Computed values

Calculations on Li2HCl (R-3m) with r2SCAN yield a C33 of 67.16 GPa and a C44 of 20.55 GPa.
Calculations on MgCdZnO3 (P3m1) with PBE yield a C33 of 206.3 GPa and a C44 of 26.28 GPa.
With PBE+D3(BJ), we obtain for In4SeS3 (R3m) a C33 of 35.01 GPa, a C44 of 10.87 GPa, a highest Γ-point phonon frequency of the simulation cell of 279.1 cm⁻¹ and a ν_H of 0.269.
With PBE+D3(BJ), we obtain for alpha-SnO (P4/nmm) a C33 of 39.69 GPa and a C44 of 28.88 GPa.